Computed values

Crystal  Case  Functional  Remark  Harmonic wavenumber of the lowest mode in the band [cm⁻¹]  Harmonic frequency ω of the band's highest-frequency mode [cm⁻¹]  Harmonic infrared absorption frequency for surface-normal polarisation [cm⁻¹]  ω_harm (E ∥ surface) [cm⁻¹]
amorphous SiO2 slab bearing 4.1 OH per square nanometer of surface  band of the O-C stretch of CH3 bonded to O (mixed with the Si-O stretch of O bonded to C and Si; 3 modes per cell) at the reacting site after the step O-H* + Si(nPr)(OMe)3 → O-Si(OMe)3* + C3H8, lateral cell size 1.5 nm²  r2SCAN+rVV10  such values missed their lab check in r2SCAN+rVV10; one small patch, and a learned potential made the glass; the product may have lower forms  1066  1111  1085  1091